Simulation summary

tetragonal Ir2 La1 Zn2 (I4/mmm, #139) (under +5.4% shear between [100] and [001]) was studied in DFT-PBEsol, where its density of states within about 0.2 eV of the Fermi level equals 0.473 states/eV per atom, its energy relative to the unstrained cell equals 2.871 meV/atom and its shear stress equals 0.971 GPa.
orthorhombic Ta7 W1 (Cmmm, #65) was studied in OFR2, where its density of states within about 0.2 eV of the Fermi level equals 1.212 states/eV per atom.
monoclinic Ag2 Pb1 S3 (Cc, #9) was studied in hybrid DFT (HSE06) (remark: doubtful: the gap is so narrow that the bands may be crossed or inverted), where its calculated band gap equals 0.08 eV.
MgScTa (I4mm) was studied in hybrid DFT (HSE06), where its volume equals 21.0 Å³/atom.
trigonal Ga2 Ni2 Sc1 Sr1 (P-3m1, #164) was studied in r²SCAN+rVV10, where its volume equals 18.9 Å³/atom.
orthorhombic ordered Sn0.5Ge2.5Pb (Pmm2, #25) (-2.25% uniaxial strain parallel to [001]) was studied in DFT (r2SCAN), where its density of states within about 0.2 eV of the Fermi level equals 0.111 states/eV per atom, its energy relative to the unstrained cell equals 2.534 meV/atom and its uniaxial stress, positive in tension equals -1.226 GPa.
monoclinic Co3 Cu2 Ru2 (C2/m, #12) was studied in HSE03, where its density of states within about 0.2 eV of the Fermi level equals 0.480 states/eV per atom, its spin polarisation near the Fermi level equals 3.58 % and its largest spin moment on one atom equals 2.126 μB.
Within DFT-PBEsol, NbCo4Pt (F-43m) is found to have a volume of 12.0 Å³/atom.
rhombohedral Sb1 Te6 Ti3 (R-3, #148) was studied in DFT (r2SCAN), where its energy of formation equals -0.60 eV/atom.
tetragonal Cr1 Ru4 V5 (P4/mmm, #123) was studied in hybrid DFT (HSE06), where its density of states within about 0.2 eV of the Fermi level equals 0.794 states/eV per atom.
BaAl2TiO6 (R-3) was studied in DFT-PBEsol, where its lowest optical phonon at the zone centre (negative if imaginary) equals 69.83 cm⁻¹, its mean electronic relative permittivity equals 3.716, its onset of strong absorption (10 per μm) equals 3.564 eV, its reflectance at 589 nm equals 12.58 %, its refractive index at 589 nm equals 2.099 and its extinction coefficient at 589 nm equals 0.000.
orthorhombic Ag2 Fe1 Ge1 Se4 (Pmn21, #31) was studied in MGGAC (remark: not the ground state), where its net moment equals 0.50 μB/atom.